At the r²SCAN level, Ru4Mg4Y5 [I4/m, no. 87] shows a formation energy of -0.22 eV per atom.
At the r2SCAN+rVV10 level, BeTlKBr4 [P21/m, no. 11] shows an n-type DOS effective mass of 2.7 m₀, a Nc at 300 K of 1.1e+20 cm⁻³, a splitting between the lowest and second-lowest conduction bands of 0.01 eV, a hole effective mass mp* of 1.8 m₀, a density-of-states mass md* for holes of 2.6 m₀ and a valence band effective density of states Nv at 300 K of 1e+20 cm⁻³.
According to r²SCAN, Cr2TiS4 [Cm] has a mean atomic volume of 17.0 Å³ per atom.
According to r²SCAN, Au2YGe2 [I4/mmm, no. 139] has an interband part of Im ε(ω) at a photon energy of 3 eV of 15 and an interband part of Im ε(ω) at a photon energy of 5 eV of 7.3.
According to r²SCAN, YbCo2Si2 [I4/mmm] has a second-order elastic constant C11 of 270 GPa, a second-order elastic constant C12 of 91.7 GPa, a second-order elastic constant C13 of 78.8 GPa, a second-order elastic constant C33 of 236 GPa, a second-order elastic constant C44 of 110 GPa and a second-order elastic constant C66 of 127 GPa.
According to r²SCAN, BaSrAg2 [Fm-3m] has a barium 5p occupation number per atom of 6.0, an occupied Ba 5p band centre relative to EF of -14.11 eV, a silver 4d occupation number per atom of 9.9 and an occupied Ag 4d band centre relative to EF of -4.86 eV.
At the r²SCAN level, Hf9In2Ga [P4/mmm] shows an ε′(633 nm) of -9.0 and an imaginary permittivity ε″ at 633 nm of 26.
At the r2SCAN+U+rVV10 level, Cr3SBr4Cl3 [P3m1] shows a convex hull distance ΔE_hull of 30 meV/atom and a mass density of 3.96 g/cm³.
According to r2SCAN + SOC, HfPdBa2O6 [Fm-3m, no. 225] has a r2SCAN+SOC band gap of 1.48 eV.
At the r²SCAN level, GaNiY [P-62m, no. 189] shows a R(450 nm) of 50 %, a R(550 nm) of 56 %, a R(633 nm) of 52 % and a R(650 nm) of 51 %.
According to r²SCAN, RhCa2F8 [C2/m, no. 12] has a hole effective mass at 19° from [10−1] of 13 m₀, a hole effective mass at 22° from [101] of 26 m₀ and a b-axis hole mass mh,b of 35 m₀.
At the r²SCAN level, ordered Ba0.75Sr0.25 [P2/m, no. 10] shows a formation energy of -0.02 eV per atom.